First-principles data

Within PBEsol ΔSCF on r²SCAN+rVV10 geometries, a surface Hf atom (bonded to 6 O; 0.9 Å below the adsorbate-free surface's top heavy atom) beside intact adsorbed BCl3 on bare monoclinic HfO2(001) (coverage 0.95 per nm²) (remark: its lab check passed, but had no case like this; the surface is metastable, as it has a lower form; at best metastable, as a reacted form is lower; a bond of the surface opens; less sure for a transition metal in a compound) is found to have a Hf 4f7/2 relative binding energy (substrate line set to zero) of -0.01 eV.